Computed values

Within optB86b-vdW on r²SCAN geometries, a substitutional Fe impurity at the Cu site in copper dialuminide (CuAl2) (space group I4/mcm) (rich limits set by the pure elements or spontaneous vacancies, ignoring other compounds) (remark: not checked against measurements) is found to have a solution energy (Cu-rich, Fe from bulk Fe) of -0.25 eV and a solution energy (Al-rich, Fe from bulk Fe) of -0.73 eV.

Within r²SCAN, a Ga atom (bonded to 4 O; 3.54 Å from the defect) at an O vacancy holding one H (charge -1; as H on metal; the missing O was bonded to 1 In, 1 Ga and 2 Zn; nearest metals Zn at 1.9 Å, Ga at 1.9 Å, In at 2.3 Å, Zn at 2.4 Å and Ga at 3.5 Å) in InGaZnO4 (amorphous, low density, 5.53 g/cm³) (remark: such values missed their lab check; a learned potential made the glass; it may ionize in a larger cell; metals trap two of the electrons, and in HSE06 such forms are almost never as stable as charge +1) is found to have a quadrupole coupling C_Q of ⁷¹Ga of -18.9 MHz and a field-gradient asymmetry η of 0.26.